With GW (G0W0 from PBEsol), we obtain for Cd3S2Te (Cm) (+4.5% biaxial strain in the (001) plane, other dimensions held) a computed band gap of 0.92 eV.
With r2SCAN, we obtain for W4Ta3 (I4/mmm, no. 139) a formation energy per atom of -0.11 eV atom⁻¹.
Calculations on AgRb2AsF6 (Fm-3m, no. 225) with MS1 (remark: doubtful: it includes the strain energy of another functional's geometry) yield a formation energy per atom of -2.13 eV atom⁻¹.
With SevenNet-l3i5 (machine-learned potential), we obtain for Ga4InIrNd (P4/mmm, no. 123) a min. optical phonon freq. at Γ (imag. as negative) of 49.85 cm-1.
With r2SCAN-L, we obtain for RhFeBaO6 (P312, no. 149) (at p = 1.5 GPa) (remark: doubtful) a computed band gap of 0.18 eV.
With HSE06+D3, we obtain for nitrogen (R-3c, no. 167) (remark: doubtful: two programs disagree under rev-vdW-DF2) a c of 13.02 Å.
With TASK, we obtain for H4PbNCl3 (R3, no. 146) a m_e* of 0.55 mₑ.
With LDA, we obtain for Na2SiMoN4 (I-4) (on the lattice of Na2GeMoN4) a hole effective mass (harmonic mean over directions) of 1.759 mₑ.
Calculations on VBaH6 (R-3, no. 148) with LDA (remark: doubtful: it includes the strain energy of another functional's geometry) yield a formation energy per atom of -0.10 eV atom⁻¹.
With GFN1-xTB (tight binding), we obtain for Pd12Re (Im-3, no. 204) a bulk modulus K of 132 GPa.
Calculations on Al4Ru2Ni4Co (P3m1, no. 156) (applied [11-20]–[1-100] shear of +0.75%) with r2SCAN yield an electronic DOS in a window of about ±0.4 eV centered on the Fermi energy of 0.655 states/eV per atom, a degree of spin polarisation around E_F of -28.79 % and a largest local spin magnetic moment μ_spin of 1.165 Bohr magnetons.
With r2SCAN, we obtain for Pd2PtFeMn2 (P4mm, no. 99) (remark: not the ground state) an a-axis lattice constant of 2.867 Å, a c of 10.67 Å, a theoretical density of 10.87 g/cm³, an avg. NN distance r_NN of 2.681 Å, a minimum first-shell distance around Fe of 2.654 Å and a first-shell Fe bond distance (max.) of 2.867 Å.
Calculations on BaHfSb2O8 (C2/m) with LDA yield a computed E_g (direct) of 2.538 eV.
Calculations on TiPdSi (Pnma) with PBEsol yield a V/N of 14.4 A^3/atom.
With r2SCAN+rVV10, we obtain for sodium hexafluoroiridate(IV) (P-31m, no. 162) (at p = 2.5 GPa) a total magnetic moment per atom of 0.11 μB per atom.
With SevenNet-l3i5+D3(BJ) (machine-learned potential), we obtain for SnMg4SiO8 (P3m1, no. 156) (remark: without LO-TO splitting) a highest optical phonon frequency at Γ of 884 cm-1.